First-principles data

| Crystal | Symmetry | Functional | Remark | Result |
|---|---|---|---|---|
| AlGaTeSSe | Pc | GLLB-SC | - | hole conductivity effective mass (directional harmonic mean) 0.584 m_0 |
| orthorhombic Au6 Cu5 | Immm | SG4 | doubtful: it includes the strain energy of another functional's geometry | formation enthalpy 0.0 eV atom⁻¹ |
| rhombohedral Li1 O6 Sc1 Zr2 | R3 | hybrid DFT (HSE06) | doubtful | hole conductivity effective mass (directional harmonic mean) 2.955 m_0 |
| CuAgSc2S3Te | Cm | rMS-RPBEl | - | CBM effective mass 0.94 m_0 |